Calculated properties

compound	space group	method	remark	result	experimental value
Bi2CdS4	C2/m, No. 12	PBE+D3	-	calculated minimum direct band gap 1.40 eV	-
alpha-SnSe	Pnma, No. 62	LDA	-	static relative permittivity 59.7	static permittivity = 45 (orthorhombic, distorted NaCl)
GdAlO3 perovskite	Pnma	BLYP	-	C33 340 GPa; C44 126 GPa; C66 142 GPa	-
alpha-MnMoO4	-	revPBE+D3	D3 may have made this false	μ_spin(Mn) 3.94 Bohr magnetons	-